Calculated properties

When the etch step (*O)2Si(OH)2 + H2O(g) + H2O(g) → (*O)Si(OH)3 + *OH + H2O(g) (H2O breaking the Si-O back bond, with a second H2O as the proton's relay; once the site has reacted with 1 H2O) on α-quartz SiO2(10-10) with 7.6 vicinal silanols per nm² (supercell cross-section 1.31 nm²) is calculated with r²SCAN+rVV10, the highest occupied level of the slab relative to the vacuum level before reaction is -8.52 eV, the slab conduction band minimum (CBM) including surface states, relative to vacuum, before reaction is -2.19 eV and the out-of-plane dipole change per cell at the transition state (relative to the surface before reaction, positive outwards) is 0.72 e Å.
We ran r²SCAN+rVV10 on the reaction O-H* + SiMe2(OMe)2 → O-SiMe2(OMe)* + MeOH (first ligand exchange) on α-Al2O3(0001) bearing 15.3 bridging OH per nm² (hydroxylated) (slab area 1.37 nm² per cell) and found that its vacuum-referenced highest occupied level of the reacted slab once any volatile product has desorbed is -5.40 eV, its lowest unoccupied energy level of the product slab with respect to vacuum, without any gaseous by-product is -0.53 eV and its μ_after − μ_before for the surface in this step (per cell, outward component, without any gaseous product) is 0.12 e Å.
When the etch step CHF3(g) → CHF2 (on 1 Ge) + F (on 1 Si) (CHF3 breaking its C-F bond) on Si0.5Ge0.5(100)-p(2×2) buckled-dimer surface, no adsorbates (supercell cross-section 1.22 nm²) is calculated with r²SCAN+rVV10 (remark: its k-points omit Γ, so the gap may be too wide; one random arrangement of the alloy), the highest occupied level of the slab relative to the vacuum level before reaction is -5.29 eV and the slab conduction band minimum (CBM) including surface states, relative to vacuum, before reaction is -4.72 eV.